Calculated properties

MnScN2 (I41/amd) by r2SCAN → maximum atomic magnetic moment μ_max 3.20 μ_B, saturation magnetization 0.00 T, absolute value of the spin polarization at E_F 0.0 %, energy of the lowest non-ferromagnetic order relative to the ferromagnetic state -113 meV per magnetic atom
BN (Imm2) by a fit to the RPA's screening (on r2SCAN's bands) → screening parameter 1.16 Å⁻¹